Calculated properties

According to DFT (PBEsol), rhombohedral LiNi2IO6 (R3) has a c33 of 192.6 GPa, a c44 of 50.28 GPa, a maximum local spin moment of 1.328 μB, a Hill-averaged Poisson ratio of 0.309, a v_L (polycrystal) of 6.128 km/s and a polycrystalline shear wave velocity of 3.220 km/s.
At the hybrid DFT (HSE06) level, tetragonal silver gallium sulfide (+1.2% axial strain in the [110] direction) shows a lowest optical-branch frequency at the BZ center (negative for an imaginary mode) of 39.80 1/cm.
At the r2SCAN+D4 level, orthorhombic Ga2AlBP4 (Amm2) (-1.5% axial strain in the [010] direction) (remark: doubtful) shows an ε_s of 10.8.
According to r2SCAN+D3(BJ), trigonal Ti2TaS5Se (P3m1) (at 6 gigapascals) has a volume of 17.6 Å³/atom.